Computed values

r2SCAN with HSE06 band edges gives Bi replacing Se (Bi_Se) in cubic ordered ZnSe₀.₂₅S₀.₇₅ (No. 215) (alloy with an ordered atomic arrangement) (remark: this method missed its lab check on levels) an E_ZPL (hole capture, initial charge -1) of 1.58 eV, an E_rel (h⁺ capture at q = -1) of 0.35 eV, an average phonon energy ⟨ħω⟩ for hole trapping at a defect of charge -1 of 25 meV, a lower bound on the Huang–Rhys factor S for hole capture in charge state -1 of 14.0, a classical barrier for nonradiative hole capture in charge state -1 of 1.06 eV and an emission FWHM at room temperature for hole capture in charge state -1 of 0.33 eV.
harmonic transition-state theory on RPBE//rev-vdW-DF2 gives the reaction MoCl5* → MoCl4* + Cl* on Si-terminated Mo3Si(110) precovered with 17.7 Mo per nm² (1.35 nm² cell) (remark: an adsorbed state may be short-lived; it may split as it lands; may be too fast, as any rise to the separated fragments isn't counted; a reactant or product has no intact minimum; further bonds break past the saddle) a lg(k_fwd/s⁻¹) at 200 °C of 12.3, a lg(k_fwd/s⁻¹) at 300 °C of 12.4 and a lg(k_fwd/s⁻¹) at 400 °C of 12.5.
optB88-vdW//rev-vdW-DF2 predicts that F atom adsorbed on the Rh(100) surface (remark: the same calculation in rev-vdW-DF2 missed its lab check) has an E_ads (negative if bound) of -4.02 eV and a ΔE_form (ref. HF(g) and H₂(g)) of -0.22 eV.
r2SCAN meta-GGA gives a pair made of interstitial H and Zr replacing Sc (Hᵢ–Zr_Sc) in C-type scandium oxide (most favourable atomic arrangement for each defect charge) (remark: the pair may not be bound; not checked against measurements) a relaxation volume ΔV_rel of the -2 charge state, Fermi energy at the valence band edge of 10.1 Å^3, a defect relaxation volume in charge state -2 at EF = E_CBM of 7.5 Å^3, a lowest (most negative or least positive) strain derivative of the formation energy among defect orientations, (001) biaxial tension, charge state -2, Fermi level at the valence band maximum of -132 meV/%, an upper bound over defect orientations of the formation energy change per unit tensile biaxial strain in the (001) plane, charge -2, Fermi level at VBM of -123 meV/%, a rate of change of the formation energy with uniaxial-stress tensile strain along [110], q = -2, Fermi energy at the valence band edge, lowest value over orientations of -69 meV/% and a strain coefficient of the formation energy (tension positive) for uniaxial loading along [110] with free lateral relaxation, most positive over orientations, charge -2, Fermi level at EV of -24 meV/%.
HISS predicts that a pair made of interstitial Ni and substitutional Bi (Niᵢ–Bi_Si) in silicon (Si) (M_tot = 0 μ_B at q = +1, M_tot = 1 μ_B at q = 0) (remark: the pair isn't bound at some charges; depends on the cell's size; such barriers missed their lab check, and real ones can be far lower) has an Eb,n (classical, CC diagram, q = +1 before capture) of 0.07 eV and a Marcus barrier for conduction-band electron capture by the +1 charge state of 0.03 eV.
HSE06 ΔSCF on r2SCAN+rVV10 geometries predicts that a C atom (in C3H6O; bonded to O and 2 C, and to C of the surface) of reacted acetone (turned into C4H9O (with CH3 from the slab, on Si)) on amorphous SiO2 with 2.1 OSiMe3 and 2.1 OH per nm² (coverage 0.69 per nm²) (remark: its lab check passed, but had no case like this; one small patch, and a learned potential made the glass; the surface is metastable, as it has a lower form; other products may be lower) has a C 1s binding energy (referenced to the vacuum level of the adsorbate-free surface, calibrated to one measured line) of 291.50 eV.
PBEsol on HSE06 geometries predicts that a pair made of interstitial H and F replacing O (Hᵢ–F_O) in hafnon (hafnium silicate) (charge +1, spin 1/2, about C1 symmetry, nucleus: O with 1 Si at 1.64 Å, 1 H at 1.82 Å and 2 Hf at 2.14 to 2.29 Å, 1.82 Å from the atom with the most spin) (remark: this charge is never the stable one) has a ¹⁷O Fermi contact term of -49.4 MHz, a uniaxial hyperfine constant b of the oxygen-17 nucleus (A∥ = a + 2b) of -20.0 MHz, a CQ(¹⁷O) of -2.10 MHz and a site spin magnetisation (Voronoi-cell integration) of 0.120 electrons.
harmonic transition-state theory on r2SCAN+rVV10//rev-vdW-DF2 predicts that SiBr₃* → SiBr₂* + Br* on the Si-terminated Mo₅Si₃(110) surface (remark: the same calculation in rev-vdW-DF2 missed its lab check on barriers; further bonds break past the saddle) has a lg(k_fwd/s⁻¹) at 200 °C of 10.9, a lg(k_fwd/s⁻¹) at 300 °C of 11.2, a lg(k_fwd/s⁻¹) at 400 °C of 11.4 and a log10(k_rev/s⁻¹) at 300 °C, per site at unit coverages of 0.4.
HSE06 hybrid DFT gives N on O's site in amorphous Ga-Zn oxide (Ga:Zn = 2:1) (mean over 7 sites with 2 Ga + 1 Zn around the replaced O) (remark: a learned potential made the glass; not checked against measurements, and a related check on crystals missed; the RPA puts such levels lower in energy) a (−/+) thermodynamic transition level below the conduction band edge of 1.34 eV.
B3LYP-D4/C-PCM gives the first intermediate in the aqueous cleavage of the Si-O bond of Si(CF3)(OH)2-OSiH3 (a cluster model of a low-k film or a silane's monolayer) by HF2⁻ (3 further explicit waters, etchant at 1 mol/L, associative path; at this point: adduct) a Si-O bond distance (bond to the leaving group) of 1.662 angstrom, a silicon–fluorine distance in the new bond of 1.750 angstrom and an angle θ between the newly formed bond and the bond to the leaving group (LG) of 91 degrees.
HISS + one-dimensional multiphonon theory with HSE06 coupling predicts that Fe on Ga's site next to a vacancy of N in wurtzite GaN (P63mc) (net spin 4 μB at charge +2 and 5 μB at charge +1) (remark: other routes probably dominate; such values missed their lab check badly, and real capture can be far faster) has a direct multiphonon-emission cross section for conduction-band electron capture at room temperature, q = +2 of 5e-20 cm².
r2SCAN+rVV10 gives the reaction O-H* + O-Y(C5H5)2* → (O)2Y(C5H5)* + CpH (later ligand exchange; following O-H* + YCp3 → O-Y(C5H5)2* + CpH; the grafted Y is bonded to one O and one OH of the surface) on hydroxylated bixbyite Y₂O₃(111), OH_br density = 3.1 nm⁻² (br = bridging) (lateral cell area of 1.94 nm²) a d(H–C) at the TS (bond formed) of 1.21 angstrom, a R(O-H) in the transition-state geometry, bond broken of 1.61 angstrom, a length of the shortest of 5 scissile Y–C bonds in the TS geometry of 2.87 angstrom, a TS bond length r(Y–C), longest of 5 bonds broken in the reaction of 3.04 angstrom and a lower limit of the transition-state imaginary frequency of 346 cm-1.
LAK on r2SCAN geometries gives an O atom (bonded to 1 In and 2 Zn at 1.92 to 2.08 Å) in amorphous oxide of In and Zn in the atomic ratio 5:1 (non-defective cell, melt-quench realization 7) (remark: such values missed their lab check; a learned potential made the glass; the sign means little, as η is near 1) a nuclear quadrupole coupling constant C_Q of ¹⁷O of 3.91 MHz.
transition-state theory on PBEsol with r2SCAN+rVV10's prefactor predicts that a Cr monomer at a close-packed step on Au(100) (remark: the same calculation in r2SCAN+rVV10 missed its lab check on barriers) has a Γ_edge per path for hops along the step foot at 25 °C of 16000 s⁻¹, a Γ_edge per path for hops along the step foot at 100 °C of 780000 s⁻¹, a Γ_edge per path for hops along the step foot at 250 °C of 6.7e+07 s⁻¹ and a Γ_edge per path for hops along the step foot at 400 °C of 7.9e+08 s⁻¹.
HSE06 on r2SCAN geometries predicts that an O atom (bonded to 2 In and 2 Zn; 2.47 Å from the defect) at interstitial H (charge -1; as H on metal; nearest metals In at 1.8 Å, Zn at 2.2 Å, Zn at 2.5 Å, In at 2.7 Å and In at 3.0 Å) in amorphous oxide of In and Zn in the atomic ratio 2:1 (remark: such values missed their lab check; a learned potential made the glass; usually not the lowest form at this charge; includes a lasting rearrangement of the glass) has a nuclear quadrupole coupling constant C_Q of ¹⁷O of -2.05 MHz.
PBEsol on rescaled r2SCAN geometries gives F at a vacancy trap on the N sublattice of hexagonal vanadium nitride (VN) (No. 187) (F coordination: 6 V + 8 N) (remark: not checked against measurements) an Eb of interstitial F to the vacancy (no ZPE, Eb > 0 for attraction) of 5.54 eV and a zero-point-corrected vacancy binding energy E_bind of interstitial F (ZPE from r2SCAN, positive when binding is favorable) of 5.60 eV.
PBEsol on rescaled r2SCAN geometries predicts that interstitial He diffusion in tetragonal ruthenium dioxide (RuO₂) (No. 136) (remark: not checked against measurements; run without spin, though r2SCAN would give the crystal moments) has a classical migration barrier in the [001] direction (no zero-point correction) of 0.07 eV and a migration energy Em along [001] including r2SCAN ZPE of 0.06 eV.
DD-PBE0 on HSE06 geometries predicts that a pair made of Ti replacing Hf and Sc replacing Hf (Ti_Hf–Sc_Hf) in ferroelectric orthorhombic hafnium oxide (charge 0, spin 1/2, about C1 symmetry, nucleus: O with 3 Hf at 2.02 to 2.20 Å, 2.59 Å from the atom with the most spin) (remark: a lower, rearranged state exists; the electron may be partly the host's own) has a ¹⁷O Fermi contact term of -11.8 MHz, a uniaxial hyperfine constant b of the oxygen-17 nucleus (A∥ = a + 2b) of -12.5 MHz, a CQ(¹⁷O) of 1.97 MHz and a site spin magnetisation (Voronoi-cell integration) of 0.071 electrons.
rev-vdW-DF2 predicts that Ti(C₆H₆)₂(NH₃)* → Ti(C₆H₆)(NH₃)* + C₆H₆* on N/Ti-terminated TiN(100) (remark: this method missed its lab check; the path may rise further; only an estimate, as no saddle converged) has an energy barrier for the surface reaction from the adsorbed initial state of 0.97 eV.
rev-vdW-DF2 gives the reaction TiCpCl3* → Ti(cyclo[CCHCHCHCH])Cl3* + H* on Al-terminated Al3Ti(110) precovered with 2.9 CH3CH(CH2)CH3 per nm² (lateral cell area: 1.4 nm²) (remark: this method missed its lab check on clean surfaces' barriers; the layer rearranges into a higher form than its reference, and a lower one may exist; the search may have missed a lower arrangement of the layer) a transition-state energy relative to that on the clean surface, both referenced to the gas phase of 0.17 eV.
r2SCAN on HSE06 geometries predicts that a pair made of interstitial H and Sr replacing Hf (Hᵢ–Sr_Hf) in ordered Hf₀.₅Zr₀.₅O₂ (No. 7) (polar orthorhombic phase, Hf and Zr in alternate (001) planes, charge 0, spin 1/2, about C1 symmetry, nucleus: Hf with 7 O at 2.03 to 2.25 Å, 2.09 Å from the atom with the most spin) (remark: this charge is never the stable one; the isotropic part lacks core polarization) has an isotropic component of the ¹⁷⁷Hf hyperfine tensor of -22.7 MHz and a dipolar ¹⁷⁷Hf hyperfine coupling constant T (A∥ = a_iso + 2T) of -0.82 MHz.
r2SCAN meta-GGA gives an additional Cl atom in a-Ta₅₀Si₂₀N₃₀ (ensemble mean over cells, highest-energy saddle on the easiest percolating route) (remark: a learned potential made the glass) a shortest Cl–host distance of 2.33 angstrom and a Cl coordination number of 6.
HSE06 on r2SCAN geometries predicts that antimony-doped R3m InGaZnO₄ with a dopant concentration of 3.1×10²¹ cm⁻³ (25% of the gallium sites) (host crystal with unmixed Ga and Zn layers at its undoped r2SCAN lattice constants, regularly spaced neutral dopants on sites with mirror symmetry only, without spin-orbit effects) (remark: not checked against measurements) has an Ω_cell × rms electron–dopant matrix element Mkk′ for k and k′ 1.12 Å⁻¹ apart at 2.69 eV from the band edge of 74 eV Å³.
G0W0@ωB97X-D3(BJ)//ωB97X-D3(BJ) predicts that gaseous GaCl2(OH) (name: dichloro(hydroxo)gallium) has an ionisation energy of occupied level 1, counted from the highest, degenerate levels grouped of 12.1 eV.
r2SCAN meta-GGA gives V_Si on the Si-terminated (101) surface of ThSi₂-type LaSi₂ (most stable of the surface-atom displacements tried in the original surface cell) (remark: not checked against measurements; this form of the face wouldn't be stable in equilibrium) a hTST prefactor for jumps in the [010] direction of 1.8 THz and an absolute value of the imaginary vibrational frequency at the transition state, along [010] of 1.1 THz.
HSE06 on r2SCAN geometries gives a Ga atom (bonded to 4 O; 2.92 Å from the defect) at interstitial H (charge +1; as a hydroxyl; nearest metals Zn at 2.3 Å, Zn at 2.3 Å, Zn at 2.4 Å, Zn at 2.6 Å and Zn at 2.9 Å) in amorphous oxide of Ga and Zn in the atomic ratio 1:5 (remark: such values missed their lab check; a learned potential made the glass) a C_Q(⁷¹Ga) of 15.8 MHz.
rev-vdW-DF2 gives the band of the scissor of NH2 bonded to Hf and Si (mixed with the scissor of NH2 bonded to Si; one mode per cell) at the reacting site after the step N-H* + HfCl4 → N-HfCl3* + HCl on β-Si₃N₄(10-10) with NH₂ and NH coverages of 4.5 and 4.5 nm⁻² (A_cell = 1.3 nm²) (remark: not checked against measurements; the product may have lower forms) an IR band intensity per simulation cell (electric field along the surface normal) of 17 km/mol.
RPBE//r2SCAN+rVV10 predicts that the reaction N-Ta(NtBu)(NEt2)2* + NH2 → N-Ta(NtBu)(NEt2)(NEtCHMe)* + NH3 (hydrogen abstraction by a radical; following N-H* + Ta(NtBu)(NEt2)3 → N-Ta(NtBu)(NEt2)2* + HNEt2; the grafted Ta is bonded to one N of the surface) on θ-TaN(0001), with a full layer of NH in the places of the next N (0.89 nm² cell) (remark: not checked against measurements; its electronic state is in doubt; the path ends above the lowest product, and the step's own rise may be far lower) has a ΔE‡_overall, largest rise from any state to a subsequent one, desorption step included of 0.14 eV.
r2SCAN+rVV10 predicts that the reaction Si-O + H2S → Si-SH + H-O of one molecule with one Si-O bond in organosilicate glass (SiCOH) with CH2 as a quarter of its bridges (modelled as Si32C16O48H32) (at one 1.63 Å bond picked as typical, with the attacked Si bonded to 4 O, and the leaving O to 2 Si at an angle of 144° to the bond, in the product) (remark: the glass is a bond-switching model) has a Si–O distance (attacked atom to leaving atom) of 2.94 angstrom, a distance between the attacked Si and the S of the molecule of 2.17 angstrom, a distance between the S of the molecule and the transferred H of 2.39 angstrom and a distance of the transferred hydrogen atom from the leaving oxygen atom of 0.96 angstrom.
rev-vdW-DF2 gives an ordered monolayer of the amine C10H6F17N (R-NH2 → RNH2*, R = 1H,1H,2H,2H-perfluorodecyl) on bare rutile SnO2(110) (1.86 molecules per nm², 2 per cell) (remark: this kind of calculation missed its lab check; sensitive to the slab's thickness; such tilts were far too large) a tail tilt ⟨θ⟩ from the surface normal of 62 degrees.
r2SCAN with HSE06 band edges gives Zn on Al's site in Ga3AlP4 (P-43m) (an ordered alloy, in the growth that favours it most, with chemical potentials relative to the elements of -0.2 eV for Zn and -1.1 eV for Al) (remark: not checked against measurements) a defect formation energy at the valence band maximum (q = -1) of 1.08 eV and a defect formation energy with EF halfway between the VBM and CBM of -0.06 eV.
CCSD(T)//ωB97X-D3(BJ) gives gas-phase silyl group transfer between CoCl₂ and Si₂H₆ producing Co(SiH₃)Cl and SiH₃Cl (remark: not checked against measurements) a ΔrH(298 K) of 54.4 kJ mol⁻¹.